Computed values

The reaction Mo(MeCp)(CO)2(NO) → O* + C8H7MoNO2* (Mo(MeCp)(CO)2(NO) = dicarbonyl(methylcyclopentadienyl)(nitrosyl)molybdenum) at a full inhibitor layer of butanethiol (bound by BuSH → C4H9S* + ½ H2; 6.1 per nm²), less one molecule per cell, on clean tungsten (110) surface (1.48 nm² slab cell, gas phase at 10 Pa) was studied in transition-state theory on r2SCAN+rVV10 (remark: not checked against measurements; from a constrained structure, not a true saddle; the inhibitors move aside, over an unknown barrier; the reference layer relaxed to a lower form; the top may be a constrained point on the way into the layer; with estimated vibrations), where its log10 of the prefactor of the reaction from the adsorbed state in s⁻¹ (250 °C) equals 12.1 and its log10 of the rate constant of the reaction from the adsorbed state in s⁻¹ (250 °C) equals -4.5.